Computed values

Q: What does r2SCAN meta-GGA give for Sc on Si's site next to interstitial H in 4H-SiC [P63mc] (4H polytype, charge 0, Cs symmetry, local vibrational mode: the highest of 4, mainly a stretch of C-H)?
A: The anharmonic fundamental frequency in the independent-mode approximation is 2996 1/cm, the first-overtone band position including anharmonicity is 5852 1/cm, the anharmonic fundamental frequency with H replaced by D is 2223 1/cm, the anharmonic isotopic frequency ratio ν_H/ν_D is 1.348 and the relative anharmonic shift from the harmonic wavenumber is -4.4 %.

Task: estimate the r2SCAN+rVV10 result for the band of the antisymmetric C-H stretch of CH3 bonded to N (the higher in wavenumber of 2 such; 3 modes per cell) at the reacting site after the step N-H* + Hf(NMe2)4 → N-Hf(NMe2)3* + HNMe2 on NH₂/H-terminated AlN(101̄0) (one NH₂ on each surface Al, one H on each surface N) (0.9 nm² surface cell) (remark: not checked against measurements; noisy force constants; the product may have lower forms).
Answer: integrated IR absorption intensity per cell, polarised along the surface normal 27 km/mol

Q: What does PBEsol on r2SCAN+rVV10 geometries give for Al in place of Hf paired with a vacancy of O at the 180° domain wall on (010) in polar orthorhombic (Pca21) Hf0.5Zr0.5O2 (with the tetragonal pattern kept and the polar layers in register, cations ordered in planes that alternate along c, charge +1, defect at (0, 0, 0) and (0.25, -0.25, 0.25) of the non-polar parent's cell, 3-fold O site, one defect per 53 Å² of wall, wall moving with oxygen staying in its cation tetrahedron) (remark: not checked against measurements; the defect partly reverses its neighbours; the wall slides freely from some places; only estimated from the clean wall's barrier; uncorrected for its images' field, which can attract the wall)?
A: The overall barrier to wall passage through the defect, lower-barrier direction is 0.411 eV and the highest overall energy barrier for domain-wall motion past the defect in the harder direction is 1.049 eV.

Task: estimate the ωB97X-D3(BJ) result for gaseous BH2(vinyl)⁻ (doublet, anion of: vinylborane).
Answer: distance from central B to ligand H 1.221 Å, distance from central B to ligand C 1.508 Å, C–B–H angle 121 ° and θ(H–B–H) 118 °

Task: estimate the RPBE result for O interstitial at the Σ5 (310)[001] symmetric tilt grain boundary in CsCl-type NiAl (1 solute atom per 0.78 nm²) (remark: not checked against measurements).
Answer: segregation energy for the energetically preferred site, interstitial solute in bulk NiAl as reference (negative = stable segregation) -1.91 eV

Task: estimate the DFT (PBEsol) result for the polar Pca2₁ phase of HfO₂ with 3.12 cat.% Y and 3.12 cat.% Ta (cell and ions relaxed to zero stress, single Hf₃₀YTaO₆₄ SQS cell).
Answer: mean static relative permittivity at constant strain 22.6, static dielectric constant along the long a axis at fixed strain 20.2, ε_22(0), electronic plus ionic, at fixed strain 25.1 and polar-axis (c) static dielectric constant, strain-clamped 22.6

Task: estimate the r2SCAN on r2SCAN+rVV10 geometries result for a surface Ga atom (bonded to 5 O; 4.4 Å below the adsorbate-free surface's top heavy atom) beside intact adsorbed TiCl4 on amorphous InGaZnO4 with 6.9 OH per nm² (coverage 0.86 per nm²) (remark: one small patch, and a learned potential made the glass; the surface is metastable, as it has a lower form; a bond of the surface opens).
Answer: ground-state Bader charge of Ga 1.92 e and Bader atomic charge q(Ga) in the core-hole final state, hole charge counted 2.30 e

Task: estimate the r2SCAN ΔSCF on r2SCAN+rVV10 geometries result for a C atom (bonded to 2 H and C, and to Si of the surface; one of 2 alike) of intact adsorbed C2H4 on bare Si(100) in the p(2×2) buckled-dimer reconstruction (coverage = 0.85/nm2).
Answer: C 1s core-electron binding energy (CEBE) from the adsorbate-free substrate's vacuum level on a scale anchored to one measured line 288.86 eV

Q: What does HSE06 on r2SCAN geometries give for an O atom (bonded to 1 In and 3 Zn; 2.75 Å from the defect) at an O vacancy holding two H (charge 0; as two H on metals; the missing O was bonded to 1 In and 3 Zn; nearest metals Zn at 1.9 Å, Zn at 2.1 Å, Zn at 2.2 Å, In at 2.3 Å and Zn at 3.0 Å) in a-InZnO (In:Zn = 1:3) (remark: such values missed their lab check; a learned potential made the glass)?
A: The ¹⁷O quadrupole coupling C_Q (eQV_zz/h) is 3.00 MHz.

Q: What does B2GP-PLYP-D3(BJ)//ωB97X-D3(BJ) give for CH₂⁺ formation from gas-phase CH₂I (e⁻ + CH₂I → CH₂⁺ + I + 2e⁻) (remark: not checked against measurements)?
A: The minimum energy thermochemically required for the reaction at 0 K is 12.99 eV.

Task: estimate the r2SCAN+rVV10 result for a substrate-free HfO₂ film with a thickness of 5 cation layers, cut parallel to the (111) plane of the polar Pca21 crystal (polarization along c, fluorine substituted for oxygen 2:1 on both surfaces, 4 O replaced per surface per 45 Å² cell) (remark: not checked against measurements).
Answer: film-center polar displacement along the bulk polar direction divided by the bulk polar displacement 73 %, magnitude of the in-plane cation–anion polar displacement at the film center 0.213 Å and polar displacement of cations relative to anions at the film center, toward the positive surface 0.064 Å

Task: estimate the binary-encounter-Bethe (BEB) theory on Hartree-Fock orbitals with an ωB97M-V threshold result for gaseous Ru(EtCp)Et(CO) (name: carbonyl(ethyl)(ethylcyclopentadienyl)ruthenium) (remark: not checked against measurements; Hartree-Fock's electronic state may differ from DFT's).
Answer: σ_ion (total, electron impact, 8 eV) 0.144 Å², σ_ion (total, electron impact, 10 eV) 0.773 Å², σ_ion (total, electron impact, 12 eV) 2.08 Å², σ_ion (total, electron impact, 15 eV) 4.49 Å², σ_ion (total, electron impact, 20 eV) 10.2 Å² and σ_ion (total, electron impact, 30 eV) 19.3 Å²

Q: What does harmonic transition-state theory on r2SCAN+rVV10//rev-vdW-DF2 give for the step c-[CH₂CH₂CH₂CHCH₂CH₂CHCH](ad) → cod(ad) + H(ad) on the (111) facet of Ir (cod: 1,5-cyclooctadiene) (remark: the same calculation in rev-vdW-DF2 missed its lab check on barriers)?
A: The log10 of the forward rate constant in s⁻¹ at 200 °C is 5.7, the log10 of the forward rate constant in s⁻¹ at 300 °C is 7.1, the log10 of the forward rate constant in s⁻¹ at 400 °C is 8.1 and the log10 k_b (s⁻¹ per site, unit coverages) at 300 °C is 5.0.

Q: What does rev-vdW-DF2 give for breakdown of CCHCHCHCC already adsorbed on rhodium (111) into CCHCHCHC* and adsorbed C (remark: not checked against measurements)?
A: The surface reaction energy ΔE, each adsorbate in its own cell is -0.44 eV.

Q: What does r2SCAN + transition-state theory with r2SCAN vibrations give for an adsorbed Al atom on Al-terminated RhAl(210) (CsCl structure) (unreconstructed surface, lowest-energy termination) (remark: this method missed its lab check on pure metals' adatoms; uses lower magnetic states in which it wasn't relaxed)?
A: The log10 D_defect (cm²/s) at 300 °C, ∥ [001] is -4.9, the base-10 logarithm of the surface mass-transport coefficient δD in cm³ s⁻¹ in the [001] direction at 100 °C, stoichiometric material is -32.0, the base-10 logarithm of the surface mass-transport coefficient δD in cm³ s⁻¹ in the [001] direction at 300 °C, stoichiometric material is -24.4 and the base-10 logarithm of the surface mass-transport coefficient δD in cm³ s⁻¹ in the [001] direction at 400 °C, stoichiometric material is -22.3.

Q: What does PBEsol ΔSCF on r2SCAN+rVV10 geometries give for a surface Mo atom (bonded to 10 Mo, and to Xe of the adsorbate; level with the adsorbate-free surface's top heavy atom) beside reacted XeF2 (split into Xe (on Mo) and 2 × F (on Mo)) on pristine Mo(110) (coverage = 0.89/nm2) (remark: its lab check passed, but had no case like this; other products may be lower)?
A: The Mo 3d5/2 BE (vs. E_F, one-point calibration to experiment) is 227.63 eV and the E_B(Mo 3d5/2) − E_B(substrate Mo 3d5/2) is -0.27 eV.

Q: What does DFT (PBEsol) give for Hf-doped rutile TiO₂ (1 Hf replacing Ti in 8 formula units) (strained (110) film, lattice-matched in plane to MoO₂, space group No. 8, Cm) (remark: not checked against measurements; for one orientation of the dopants)?
A: The computed E_gap is 2.15 eV.

Q: What does transition-state theory on rev-vdW-DF2//r2SCAN+rVV10 give for the reaction [C2H5O]* + MoO2Cl2 → Cl* + [C2H5O]MoO2Cl at a full inhibitor layer of ethanol (bound by EtOH + OH* → C2H5O* + H2O; 3.4 per nm²), less one molecule per cell, on amorphous WO₃ with an OH density of 4.1 nm⁻², as a model of native W oxide (supercell area 1.46 nm², p_gas = 10 Pa) (remark: not checked against measurements; from a constrained structure, not a true saddle; one patch of a glass that a learned potential made; the true top may be higher; with estimated vibrations)?
A: The common logarithm of the forward reaction rate coefficient (per second, from the adsorbed state) at 400 °C is 4.9.

Q: What does r2SCAN meta-GGA give for a C-on-Si substitution (CSi) in fluorite-type nickel disilicide (remark: not checked against measurements)?
A: The relaxation volume is -7.5 Å^3, the strain derivative of the formation energy under tensile biaxial strain in the (001) plane is 46 meV/% and the strain derivative of the defect formation energy under uniaxial tension along [100] is 14 meV/%.

Q: What does r2SCAN + transition-state theory give for interstitial H in amorphous In-Ga-Zn oxide (In:Ga:Zn = 1:4:1) (174-atom sample no. 7) (remark: a learned potential made the glass; the activation energy is too high, to judge by measurements)?
A: The log₁₀ D_q (cm² s⁻¹), q = +1, at 100 °C is -18.3, the log₁₀ D_q (cm² s⁻¹), q = +1, at 200 °C is -14.8, the log₁₀ D_q (cm² s⁻¹), q = +1, at 300 °C is -12.6 and the log₁₀ D_q (cm² s⁻¹), q = +1, at 400 °C is -11.0.

Task: estimate the HSE06 on r2SCAN geometries result for an O atom (bonded to 2 Ga and 1 Zn at 1.82 to 1.96 Å) in amorphous In-Ga-Zn oxide (In:Ga:Zn = 1:3:2) (defect-free, quenched sample 7) (remark: such values missed their lab check; a learned potential made the glass).
Answer: ¹⁷O quadrupole coupling C_Q (eQV_zz/h) 5.94 MHz

Q: What does rev-vdW-DF2 give for the reaction C2* → 2 C* on Si-terminated IrSi(011) (axes b < a < c) (remark: this method missed its lab check; a lower path, on which other bonds change too, may exist)?
A: The E_TS − E_IS, with the adsorbed reactant as initial state is 2.48 eV.

Q: What does transition-state theory on optB88-vdW//r2SCAN+rVV10 give for the reaction N-H* + Hf(NO3)4 → N-Hf(NO3)3* + HNO3 at a full inhibitor layer of acetic acid (bound by AcOH + NH2* → C2H3O2* + NH3; 4.3 per nm²), less one molecule per cell, on amorphous Si₃N₄ film surface with NH₂ and NH site densities of 4.3 and 4.3 nm⁻², respectively (supercell area 1.16 nm², p_gas = 10 Pa) (remark: not checked against measurements; its edge-sharing tetrahedra may be unusually reactive; one patch of a glass that a learned potential made; the slab has a lower form; with estimated vibrations)?
A: The Arrhenius activation energy of the reaction from the adsorbed state at 250 °C is 1.30 eV, the common logarithm of the forward reaction rate coefficient (per second, from the adsorbed state) at 250 °C is 0.6, the log10 of the back-reaction rate constant in s⁻¹ at 250 °C is 4.9, the Arrhenius desorption energy E_des of the gaseous product, T = 250 °C is 0.56 eV, the log10[k_des(product) (s⁻¹)] at 250 °C is 11.5 and the log10 of the reactive sticking coefficient at 250 °C is -5.6.

Task: estimate the r2SCAN+rVV10 result for HfCp(NMe2)3 adsorbed on fluorinated wurtzite ZnO(10-10), with 11.9 F per nm² (coverage 0.50 × 10¹⁴ cm⁻², molecular state) (remark: the surface is metastable, as it has a lower form; a bond of the surface opens).
Answer: q_ads (Bader, net) 0.41 e and vacuum level shift upon adsorption -1.37 eV

Task: estimate the ωB97M-V//PBE0-D3(BJ) result for the gas-phase reaction Cu(dmap)2 + H2O → Cu(OH)(dmap) + Hdmap (dmap: 1-dimethylamino-2-propoxo) (remark: not checked against measurements).
Answer: ΔH(298 K) of reaction 90.9 kJ/mol, ΔG (298 K, 1 bar) 70 kJ/mol, ΔG (500 K, 1 bar) 56 kJ/mol and ΔG (700 K, 1 bar) 41 kJ/mol

Q: What does rev-vdW-DF2 give for the reaction SiBr* + H* → HBr* + Si* on Si-terminated C49-TiSi2(021) (axes a < c < b) (remark: this method missed its lab check)?
A: The barrier height from the separately adsorbed reactants is 1.60 eV.

Task: estimate the r2SCAN meta-GGA result for a H-on-O substitution (HO) in cubic indium oxide (in the q = +1 charge state) (remark: rough, as an atom is too loosely held to be harmonic).
Answer: H self-force constant along the softest principal axis 1.4 eV/Å², intermediate principal value of the onsite force-constant tensor Φ_ii of the hydrogen atom 2.2 eV/Å² and on-site force constant of H along the stiffest direction 4.0 eV/Å²

Q: What does optB88-vdW//rev-vdW-DF2 give for the reaction CCHCH2CCCH2CH2CHO* + O* → CCHCH2CCCH2CH2CO* + OH* on Ru(0001) (remark: not checked against measurements)?
A: The surface reaction energy ΔE, each adsorbate in its own cell is 0.25 eV.

Q: What does RPBE//PBE0-D3(BJ) give for the gas-phase reaction SiCl3OC(CH3)(CHC(CH3)(O)) → CH3CCC(CH3)O + SiCl3OH (remark: the same calculation in ωB97M-V missed its lab check on main-group barriers)?
A: The one-step enthalpy of activation, 298 K is 254.3 kJ/mol.

Q: What does r2SCAN meta-GGA give for the 12 O atoms (those within 4 Å of the defect) at interstitial H (charge -1; as H on metal; nearest metals Ga at 1.8 Å, In at 1.8 Å, Zn at 2.5 Å, In at 2.8 Å and Ga at 2.8 Å) in non-crystalline In–Ga–Zn oxide with [In]:[Ga]:[Zn] = 4:2:3 (remark: not checked against measurements; a learned potential made the glass; usually not the lowest form at this charge; without the cell's charged background, about 0.2 eV higher per unit of positive charge)?
A: The mean O 1s binding energy shift in the initial-state approximation, relative to the same atoms without the defect is -0.10 eV.

Q: What does PW6B95-D3(BJ)//ωB97X-D3(BJ) give for the reactant complex of the gas-phase reaction Hf(N(CH3)2)3Cp + HOSiH2OSiH2OH → Hf(OSiH2OSiH2OH)(N(CH3)2)3 + CpH (singlet; path: proton relay through the neighboring OH; second reactant: a molecular model of a pair of neighbouring silanols; surface modeled: silica) (remark: not checked against measurements)?
A: The enthalpy relative to the separated reactants at 298 K is -84.0 kJ/mol.

Q: What does DFT-LDA give for rutile TiO₂–GeO₂ with (101) superlattice ordering (m = 1 and n = 1 cation layers, stress σ = 0, SG P21/c, parent rutile basis) (remark: the same calculation in r2SCAN+rVV10 missed its lab check; undoped rutile TiO2 comes out much too soft)?
A: The frequency of the soft mode polarized along a is 62 1/cm, the soft-mode frequency along the b axis is 54 1/cm, the ω_soft (E ∥ c) is 62 1/cm, the relative weight of the soft mode in the phonon part of the permittivity (E ∥ a) is 0.87, the relative weight of the soft mode in the phonon part of the permittivity (E ∥ b) is 0.87 and the soft-mode share of the c-axis lattice permittivity is 0.26.